{"compound": "Cs2SnIBr5", "space_group": "I4mm", "method": "r2SCAN+rVV10", "principal component of the electric field gradient at the cesium site [×10²¹ V/m²]": -0.99, "asymmetry parameter of the electric field gradient at Cs": 0.06, "abs(CQ) for Cs [MHz]": 0.082, "frequency of the uppermost Cs NQR line [MHz]": 0.018, "principal component of the electric field gradient at the tin site [×10²¹ V/m²]": -1.40, "asymmetry parameter of the electric field gradient at Sn": 0.00}
{"compound": "BiPtAs", "space_group": "P213", "method": "DFT-r2SCAN", "principal component of the electric field gradient at the bismuth site [×10²¹ V/m²]": 25.2, "asymmetry parameter of the electric field gradient at Bi": 0.00, "abs(CQ) for Bi [MHz]": 257, "frequency of the uppermost Bi NQR line [MHz]": 42.8, "principal component of the electric field gradient at the arsenic site [×10²¹ V/m²]": 1.37, "asymmetry parameter of the electric field gradient at As": 0.00}
{"compound": "PbSb2O6-type strontium metaantimonate", "method": "DFT-r2SCAN", "principal component of the electric field gradient at the strontium site [×10²¹ V/m²]": -3.77, "asymmetry parameter of the electric field gradient at Sr": 0.00, "abs(CQ) for Sr [MHz]": 27.8, "frequency of the uppermost Sr NQR line [MHz]": 4.64, "principal component of the electric field gradient at the antimony site [×10²¹ V/m²]": 4.00, "asymmetry parameter of the electric field gradient at Sb": 0.00}
{"compound": "Sr3Ca2Bi4", "space_group": "P21/c", "method": "r2SCAN+rVV10", "principal component of the electric field gradient at the calcium site [×10²¹ V/m²]": -1.72, "asymmetry parameter of the electric field gradient at Ca": 0.58, "abs(CQ) for Ca [MHz]": 1.70, "frequency of the uppermost Ca NQR line [MHz]": 0.351}